Crystal	System	Method	Remark	N–N distance at the transition state (breaking bond) [angstrom]	abs(ν_imag) at the TS, rigid slab [1/cm]	net charge on the adsorbate at the saddle point (Bader partitioning) [e]	ΔE_ZPE‡ for the forward reaction [eV]
formation of 2 NH2* from N2H4* on Mo(321) at a precoverage of 3.0 (CH3)3CN nm⁻²	surface cell area 1.67 nm²	rev-vdW-DF2	the layer has a lower arrangement that the search missed; the layer rearranges into a higher form than its reference, and a lower one may exist; the search may have missed a lower arrangement of the layer	1.69	533	-0.12	-0.08